| formula | space group | functional | result | experimental value |
|---|---|---|---|---|
| LiCu2PS4 | I-42m | DFT (r2SCAN) | mass density 3.41 g/cc; energy relative to the most stable decomposition products -7 meV per atom; crystal binding energy relative to isolated atoms 3.69 eV per atom | - |
| La6Ge3N2 | I4/mmm | DFT (r2SCAN) | mass density 5.97 g/cc; energy relative to the most stable decomposition products 38 meV per atom; crystal binding energy relative to isolated atoms 5.21 eV per atom; density of states at the Fermi level 0.20 per eV per atom | - |
| post-perovskite CaRhO3 | - | DFT (r2SCAN) | mass density 5.72 g/cc; energy relative to the most stable decomposition products -24 meV per atom; crystal binding energy relative to isolated atoms 5.13 eV per atom; density of states at the Fermi level 0.29 per eV per atom | - |
| Ce2O2Se | P-3m1 | DFT (r2SCAN) | mass density 6.51 g/cc; energy relative to the most stable decomposition products -87 meV per atom; crystal binding energy relative to isolated atoms 6.55 eV per atom | - |
| AgCu2GeTe4 | I-42m | r²SCAN+rVV10 | mass density 6.23 g/cc; energy relative to the most stable decomposition products 7 meV per atom; crystal binding energy relative to isolated atoms 3.28 eV per atom; density of states at the Fermi level 0.51 per eV per atom | - |
| Sr3CaS4 | Cmmm | r²SCAN+rVV10 | mass density 3.42 g/cc; energy relative to the most stable decomposition products 14 meV per atom; crystal binding energy relative to isolated atoms 5.02 eV per atom | - |
| La2Ir3Al | R-3m | DFT (r2SCAN) | mass density 12.73 g/cc; energy relative to the most stable decomposition products 14 meV per atom; crystal binding energy relative to isolated atoms 6.33 eV per atom; density of states at the Fermi level 0.34 per eV per atom | - |
| Cu4Au3Al | P4/mmm | DFT (r2SCAN) | mass density 12.79 g/cc; energy relative to the most stable decomposition products 26 meV per atom; crystal binding energy relative to isolated atoms 3.81 eV per atom; density of states at the Fermi level 0.29 per eV per atom | - |
| Cu12Nb3AsTe16 | I-43m | HSEsol | mass density 6.22 g/cc; energy relative to the most stable decomposition products 51 meV per atom | - |
| Hf5Rh3 | P63/mcm | DFT (r2SCAN) | mass density 13.34 g/cc; energy relative to the most stable decomposition products 42 meV per atom; crystal binding energy relative to isolated atoms 6.69 eV per atom; density of states at the Fermi level 0.88 per eV per atom | - |
| K3NaH4 | Pm-3m | DFT (r2SCAN) | mass density 1.45 g/cc; energy relative to the most stable decomposition products 39 meV per atom; crystal binding energy relative to isolated atoms 1.87 eV per atom | - |
| ZrGe | P213 | DFT (r2SCAN) | mass density 6.92 g/cc; energy relative to the most stable decomposition products 319 meV per atom; crystal binding energy relative to isolated atoms 5.34 eV per atom; density of states at the Fermi level 0.76 per eV per atom | - |
| La4CoCu3 | Pm | r²SCAN+rVV10 | mass density 7.04 g/cc; energy relative to the most stable decomposition products 47 meV per atom; crystal binding energy relative to isolated atoms 4.36 eV per atom; density of states at the Fermi level 0.84 per eV per atom | - |
| Sc3PbN | Pm-3m | r²SCAN+rVV10 | mass density 6.68 g/cc; crystal binding energy relative to isolated atoms 5.34 eV per atom; density of states at the Fermi level 0.611 per eV per atom | - |
| Sc4AgIn3 | P4/mmm | DFT (r2SCAN) | mass density 6.03 g/cc; energy relative to the most stable decomposition products 19 meV per atom; crystal binding energy relative to isolated atoms 3.75 eV per atom; density of states at the Fermi level 0.61 per eV per atom | - |
| AgC6F5 | Cmcm | r²SCAN+rVV10 | mass density 3.04 g/cc; energy relative to the most stable decomposition products 391 meV per atom; crystal binding energy relative to isolated atoms 5.14 eV per atom | - |
| La5Te3 | Pnma | DFT (r2SCAN) | mass density 6.90 g/cc; energy relative to the most stable decomposition products 70 meV per atom; crystal binding energy relative to isolated atoms 4.61 eV per atom; density of states at the Fermi level 0.76 per eV per atom | - |
| TiGeSi | Cmcm | DFT (r2SCAN) | mass density 5.42 g/cc; energy relative to the most stable decomposition products 83 meV per atom; crystal binding energy relative to isolated atoms 4.86 eV per atom; density of states at the Fermi level 0.28 per eV per atom | - |
| ErNb2Fe9 | R-3m | DFT (r2SCAN) | mass density 8.52 g/cc; energy relative to the most stable decomposition products 5 meV per atom; density of states at the Fermi level 0.58 per eV per atom | - |
| ZrMoN | P4/nmm | DFT (PBEsol) | mass density 8.45 g/cc; energy relative to the most stable decomposition products 27 meV per atom; density of states at the Fermi level 0.43 per eV per atom | - |
| Ba3SbBO3 | P63/mmc | DFT (r2SCAN) | mass density 4.96 g/cc; energy relative to the most stable decomposition products -49 meV per atom; crystal binding energy relative to isolated atoms 5.46 eV per atom | - |
| HfTi2Sn | Cmcm | DFT (r2SCAN) | mass density 8.49 g/cc; energy relative to the most stable decomposition products -11 meV per atom; crystal binding energy relative to isolated atoms 5.09 eV per atom; density of states at the Fermi level 0.36 per eV per atom | - |
| Pt4Au5 | I4/mmm | DFT (r2SCAN) | mass density 19.80 g/cc; energy relative to the most stable decomposition products 56 meV per atom; crystal binding energy relative to isolated atoms 4.37 eV per atom; density of states at the Fermi level 0.64 per eV per atom | - |
| Th2Cu2Sn | P4/mbm | DFT (r2SCAN) | mass density 10.36 g/cc; energy relative to the most stable decomposition products 18 meV per atom; crystal binding energy relative to isolated atoms 4.96 eV per atom; density of states at the Fermi level 0.75 per eV per atom | - |
| Zr2PdSb3 | P-4m2 | DFT (r2SCAN) | mass density 8.04 g/cc; energy relative to the most stable decomposition products 87 meV per atom; crystal binding energy relative to isolated atoms 4.52 eV per atom; density of states at the Fermi level 0.45 per eV per atom | - |
| In12OsV3O28 | Imm2 | DFT (r2SCAN) | mass density 6.79 g/cc; energy relative to the most stable decomposition products 61 meV per atom; crystal binding energy relative to isolated atoms 4.87 eV per atom | - |
| MnCr2O4 | Fd-3m | r²SCAN+U+rVV10 | mass density 4.95 g/cc; energy relative to the most stable decomposition products -45 meV per atom | density 4.97 g/cm³ (cubic, 293 K) |
| Sr2Rh3Zn | R-3m | DFT (r2SCAN) | mass density 7.97 g/cc; energy relative to the most stable decomposition products -1 meV per atom; crystal binding energy relative to isolated atoms 3.92 eV per atom; density of states at the Fermi level 0.53 per eV per atom | - |
| ZrNbN2 | P63/mmc | DFT (r2SCAN) | mass density 7.78 g/cc; energy relative to the most stable decomposition products 118 meV per atom; crystal binding energy relative to isolated atoms 6.95 eV per atom; density of states at the Fermi level 0.52 per eV per atom | - |
| zinc blende TlSb | - | r²SCAN+rVV10 | mass density 7.37 g/cc; crystal binding energy relative to isolated atoms 2.44 eV per atom; density of states at the Fermi level 0.07 per eV per atom | - |
| Na3Y(CO3)3 | Ama2 | r²SCAN+rVV10 | mass density 3.02 g/cc; energy relative to the most stable decomposition products -15 meV per atom; crystal binding energy relative to isolated atoms 5.72 eV per atom | - |
| La2SbI2 | P-3m1 | r²SCAN+rVV10 | mass density 5.50 g/cc; energy relative to the most stable decomposition products -32 meV per atom; crystal binding energy relative to isolated atoms 4.45 eV per atom; density of states at the Fermi level 0.37 per eV per atom | - |